{"compound": "ZrTaAg8", "space_group": "C2/m, monoclinic", "method": "MS-B86bl", "V/N [Å^3/atom]": 17.5}
{"compound": "Sc2FeGa4Ge2", "space_group": "I4/mmm, tetragonal", "method": "GGA-PBEsol", "lowest Γ-point phonon frequency excluding acoustic modes (imaginary reported as negative) [cm^-1]": 75.24}
{"compound": "Zr2HgAl", "space_group": "P4/mmm", "method": "TM", "V/N [Å^3/atom]": 19.8}
{"compound": "Sc4AuAg2Cd", "space_group": "R-3m, rhombohedral", "system": "ε_[0001] = +3%, uniaxial", "method": "GGA-PBEsol", "calculated energy band gap [eV]": 0.00}
{"compound": "2H-NbS2", "space_group": "P63/mmc", "method": "GFN1-xTB (tight binding)", "remark": "doubtful: it relaxed to a cell whose proportions differ from the given one's by over 8%", "average DOS within approximately ±0.2 eV of the Fermi level [states/eV per atom]": 1.392}
{"compound": "C8H20AsLiO4", "space_group": "C2/c, monoclinic", "method": "PBEsol+D3(BJ)", "max. atomic spin moment m_s [Bohr magnetons]": 0.725}
{"compound": "Sc3Au2Zn2Ge2", "space_group": "Cm", "method": "HSE06 hybrid DFT", "E_form [eV/atom]": -0.66}
{"compound": "BaSr3SeTe3", "space_group": "Amm2, orthorhombic", "system": "(010) plane strained biaxially by +1%", "method": "r2SCAN meta-GGA", "V/N [Å^3/atom]": 38.2}